I4/mmm Sr2TiO4(110) on I-42d CuGaSe2(101) by r2SCAN+rVV10 with HSE06 band edges → VBM of Sr₂TiO₄ relative to CuGaSe₂ -2.73 eV, CBM of Sr₂TiO₄ relative to CuGaSe₂ -0.562 eV
KMnF₃(100)/BiOI(001) interface by r2SCAN+rVV10 with HSE06 band edges → VBM of KMnF₃ relative to BiOI 0.765 eV, CBM of KMnF₃ relative to BiOI 3.83 eV
ScAlN₂(110) [wurtzite (10-10)]/tetragonal BaTiO₃(110) interface by r2SCAN+rVV10 with HSE06 band edges → VBM of ScAlN₂ relative to BaTiO₃ 2.49 eV, CBM of ScAlN₂ relative to BaTiO₃ 3.41 eV
F-43m AlAs(110) on Fd-3m Si(100), fit 4 by r2SCAN+rVV10 with HSE06 band edges → VBM of AlAs relative to Si -0.756 eV, CBM of AlAs relative to Si 0.108 eV
La₂O₂Se(0001)/cubic GeTe(100) interface, fit 2 by r2SCAN+rVV10 with HSE06 band edges → VBM of La₂O₂Se relative to GeTe -1.62 eV, CBM of La₂O₂Se relative to GeTe 1.36 eV
Fm-3m NaCl(110) on I4/mmm Bi2O2Se(103) by r2SCAN+rVV10 with HSE06 band edges → VBM of NaCl relative to Bi₂O₂Se -2.82 eV, CBM of NaCl relative to Bi₂O₂Se 2.92 eV
CsO(010)/Bi₂Se₃O₁₀(11-1) interface by r2SCAN+rVV10 with HSE06 band edges → VBM of CsO relative to Bi₂Se₃O₁₀ 3.08 eV, CBM of CsO relative to Bi₂Se₃O₁₀ 1.62 eV
HfGeO₄(001)/Xe(100) interface by r2SCAN+rVV10 with HSE06 band edges → VBM of HfGeO₄ relative to Xe -0.843 eV, CBM of HfGeO₄ relative to Xe -1.57 eV
4H SiC(10-10)/ZnF₂(110) interface by r2SCAN+rVV10 with HSE06 band edges → VBM of SiC relative to ZnF₂ 3.24 eV, CBM of SiC relative to ZnF₂ 0.230 eV
ZnAl₂O₄(111)/Nb₂O₅(100) interface by r2SCAN+rVV10 with HSE06 band edges → VBM of ZnAl₂O₄ relative to Nb₂O₅ 0.269 eV, CBM of ZnAl₂O₄ relative to Nb₂O₅ 2.20 eV
RbHoO₂(0001)/SrGd₂O₄(100) interface by r2SCAN+rVV10 with HSE06 band edges (remark: 4f levels left out) → VBM of RbHoO₂ relative to SrGd₂O₄ 0.00762 eV, CBM of RbHoO₂ relative to SrGd₂O₄ -0.0163 eV
Fm-3m PbTe(100) on Fm-3m SnTe(100) by r2SCAN+rVV10 with HSE06 band edges → VBM of PbTe relative to SnTe -0.735 eV, CBM of PbTe relative to SnTe -0.604 eV
AlInN₂(010) [wurtzite (10-10)]/ZnGa₂S₄(100) interface by r2SCAN+rVV10 with HSE06 band edges → VBM of AlInN₂ relative to ZnGa₂S₄ 0.107 eV, CBM of AlInN₂ relative to ZnGa₂S₄ -0.950 eV
Pnma Sr2Sn(001) on Fd-3m Si(111), fit 3 by r2SCAN+rVV10 with HSE06 band edges → VBM of Sr₂Sn relative to Si 0.352 eV, CBM of Sr₂Sn relative to Si -0.236 eV
F-43m ZnS(110) on Cmc21 Cs2S3(010), fit 2 by r2SCAN+rVV10 with HSE06 band edges → VBM of ZnS relative to Cs₂S₃ -1.13 eV, CBM of ZnS relative to Cs₂S₃ -0.141 eV
Ibam Ba2ZnSb2(010) on P3221 SiO2(01-11) by r2SCAN+rVV10 with HSE06 band edges → VBM of Ba₂ZnSb₂ relative to SiO₂ 3.86 eV, CBM of Ba₂ZnSb₂ relative to SiO₂ -3.39 eV
InGaAs₂(100) [zincblende (110)]/cubic GeTe(110) interface by r2SCAN+rVV10 with HSE06 band edges → VBM of InGaAs₂ relative to GeTe -0.637 eV, CBM of InGaAs₂ relative to GeTe -0.360 eV
AlInAs₂(112) [zincblende (110)]/AlF₃(10-14) interface by r2SCAN+rVV10 with HSE06 band edges → VBM of AlInAs₂ relative to AlF₃ 7.08 eV, CBM of AlInAs₂ relative to AlF₃ -2.27 eV
Fm-3m SnF3(100) on Pm-3m BaZrO3(100) by r2SCAN+rVV10 with HSE06 band edges → VBM of SnF₃ relative to BaZrO₃ 0.216 eV, CBM of SnF₃ relative to BaZrO₃ -0.493 eV
R-3m NaHoS2(0001) on Fm-3m CeO2(111) by r2SCAN+rVV10 with HSE06 band edges (remark: 4f levels left out) → VBM of NaHoS₂ relative to CeO₂ 2.23 eV, CBM of NaHoS₂ relative to CeO₂ 1.87 eV
Bi₂GeO₅(100)/Cu₂ZnGeS₄(001) interface by r2SCAN+rVV10 with HSE06 band edges → VBM of Bi₂GeO₅ relative to Cu₂ZnGeS₄ -2.81 eV, CBM of Bi₂GeO₅ relative to Cu₂ZnGeS₄ -0.944 eV
AlF₃(10-14)/K₂PtCl₆(110) interface by r2SCAN+rVV10 with HSE06 band edges → VBM of AlF₃ relative to K₂PtCl₆ -4.31 eV, CBM of AlF₃ relative to K₂PtCl₆ 3.51 eV
P63mc CdS(0001)B on Fm-3m PbS(111), fit 2 by r2SCAN+rVV10 with HSE06 band edges → VBM of CdS relative to PbS -1.21 eV, CBM of CdS relative to PbS 0.541 eV
P63mc ZnO(0001)A on Pbam Ca2SnO4(010) by r2SCAN+rVV10 with HSE06 band edges → VBM of ZnO relative to Ca₂SnO₄ 0.262 eV, CBM of ZnO relative to Ca₂SnO₄ -1.69 eV
Cmcm Al2TiO5(010) on P42/nmc ZrO2(101) by r2SCAN+rVV10 with HSE06 band edges → VBM of Al₂TiO₅ relative to ZrO₂ 0.00984 eV, CBM of Al₂TiO₅ relative to ZrO₂ -0.961 eV
NbFeSb(100)/Rh₂S₃(100) interface by r2SCAN+rVV10 with HSE06 band edges → VBM of NbFeSb relative to Rh₂S₃ -0.176 eV, CBM of NbFeSb relative to Rh₂S₃ -0.0651 eV
Ba₂HfS₄(001)/MgTiO₃(10-14) interface by r2SCAN+rVV10 with HSE06 band edges → VBM of Ba₂HfS₄ relative to MgTiO₃ 2.66 eV, CBM of Ba₂HfS₄ relative to MgTiO₃ -0.985 eV
F-43m BN(110) on Fm-3m NaH(100) by r2SCAN+rVV10 with HSE06 band edges → VBM of BN relative to NaH -1.28 eV, CBM of BN relative to NaH -0.388 eV
CdAs₂(100)/BaAgSb(11-20) interface, fit 2 by r2SCAN+rVV10 with HSE06 band edges → VBM of CdAs₂ relative to BaAgSb -0.773 eV, CBM of CdAs₂ relative to BaAgSb -0.219 eV
ZnSiN₂(010)/Bi₂Te₂Se(0001) interface by r2SCAN+rVV10 with HSE06 band edges → VBM of ZnSiN₂ relative to Bi₂Te₂Se -1.34 eV, CBM of ZnSiN₂ relative to Bi₂Te₂Se 3.24 eV
orthorhombic BiVO₄(010)/GeS(001) interface by r2SCAN+rVV10 with HSE06 band edges → VBM of BiVO₄ relative to GeS -2.57 eV, CBM of BiVO₄ relative to GeS -0.708 eV
CaPdF₆(01-12)/CaF₂(110) interface by r2SCAN+rVV10 with HSE06 band edges → VBM of CaPdF₆ relative to CaF₂ -0.0315 eV, CBM of CaPdF₆ relative to CaF₂ -5.09 eV